## tetragonal MgPt2Al (I4/mmm, tetragonal)
PET-OMat-S (machine-learned potential) results
G_VRH: 57.93 GPa
Hill Young's modulus EH: 154.7 GPa
elastic stiffness constant C11: 203.8 GPa
elastic stiffness constant C12: 128.1 GPa
elastic stiffness constant C13: 135.2 GPa
elastic stiffness constant C33: 204.5 GPa

## tetragonal SrAu2ZnGa (I-4m2, tetragonal)
PET-OMat-S (machine-learned potential) results
G_VRH: 11.88 GPa
Hill Young's modulus EH: 33.49 GPa
elastic stiffness constant C11: 72.05 GPa
elastic stiffness constant C12: 51.62 GPa
elastic stiffness constant C13: 58.02 GPa
elastic stiffness constant C33: 76.40 GPa

## trigonal Ta3NbN2 (P3m1, trigonal)
PET-OMat-S (machine-learned potential) results
G_VRH: 80.11 GPa
Hill Young's modulus EH: 216.7 GPa
elastic stiffness constant C11: 358.5 GPa
elastic stiffness constant C12: 157.3 GPa
elastic stiffness constant C13: 196.2 GPa
elastic stiffness constant C33: 398.8 GPa

## B2 ScIr
DFT-PBEsol results
G_VRH: 63.52 GPa
Hill Young's modulus EH: 170.9 GPa
elastic stiffness constant C11: 233.5 GPa
elastic stiffness constant C12: 158.8 GPa
elastic stiffness constant C44: 90.69 GPa
VRH Poisson's ratio: 0.345